Calculated properties

formula & space group & functional & result \\
\hline
Zr$_4$AlC$_2$P & #187 & r2SCAN & unscreened plasma energy of free electrons 3.64 eV; least unscreened plasma energy over polarisations 1.41 eV; lowest plasmon 18.50 eV; sunlight absorbed by an opaque piece 51 %; daylight through a 10 nm film 28 %; width of hyperbolic range 0.00 eV \\
MgNbRh$_2$ & #225 & r2SCAN & unscreened plasma energy of free electrons 3.58 eV; lowest plasmon 13.11 eV; sunlight absorbed by an opaque piece 45 %; daylight through a 10 nm film 24 %; mean interband ε2 from 800 to 2500 nm 42 \\
ordered CaIr$_2$Ga$_{1.5}$Al$_{0.5}$ & #115 & r2SCAN & unscreened plasma energy of free electrons 3.90 eV; least unscreened plasma energy over polarisations 2.63 eV; lowest plasmon 14.84 eV; plasmonic quality −ε1/ε2 at 633 nm 0.07; sunlight absorbed by an opaque piece 40 %; daylight through a 10 nm film 21 % \\
CaC2-type CeC$_2$ & - & r2SCAN & unscreened plasma energy of free electrons 3.20 eV; least unscreened plasma energy over polarisations 2.55 eV; plasmonic quality −ε1/ε2 at 633 nm 0.65; sunlight absorbed by an opaque piece 38 %; daylight through a 10 nm film 49 %; mean interband ε2 from 800 to 2500 nm 37 \\